Simulation summary

When Y₃PS₂ in Immm, No. 71 is calculated with PBEsol, the elastic Debye temperature θD is 424.0 K.
We ran HSE06 on InZnRbBr₆ in P312, No. 149 and found that its elastic Debye temperature θD is 126.2 K.
We ran PBEsol on MgHgS2 in Pmc21 and found that its elastic Debye temperature θD is 210.3 K.
We ran PBEsol on Li₂KF₃ in Immm, No. 71 and found that its elastic Debye temperature θD is 476.4 K.
When MoTi₂Mg in P4/mmm, No. 123 is calculated with HSE06, the elastic Debye temperature θD is 278.5 K.
When Cs2ZrBr5I in I4mm is calculated with PBEsol, the elastic Debye temperature θD is 115.0 K.
When Mg2PbSiAs4 in I-4 is calculated with PBEsol, the elastic Debye temperature θD is 243.7 K.
We ran N12 on AlCd₂LiSe₄ in I4̄2m, No. 121 and found that its elastic Debye temperature θD is 219.6 K.
When BaCaZnIn in F-43m is calculated with PBEsol, the elastic Debye temperature θD is 195.1 K.
We ran HSE06 on Al₂RhNi in P3m1, No. 156 and found that its elastic Debye temperature θD is 422.2 K.
We ran PBEsol on SrSiP2 in I-42d and found that its elastic Debye temperature θD is 340.7 K.
We ran MACE-MPA-0 (machine-learned potential) on Cs4KClI4 in Immm and found that its elastic Debye temperature θD is 99.21 K.
When Pb4SnTe5 in Immm is calculated with PBEsol, the elastic Debye temperature θD is 192.6 K.
When TiAg₄Te₄ in I4̄2m, No. 121 is calculated with GAM, the elastic Debye temperature θD is 137.0 K.
We ran PBEsol on MgBaB₂O₅ in C2, No. 5 and found that its elastic Debye temperature θD is 372.8 K.
When InLu₂F₇ in Cmmm, No. 65 is calculated with SevenNet-0 (machine-learned potential), the elastic Debye temperature θD is 291.5 K.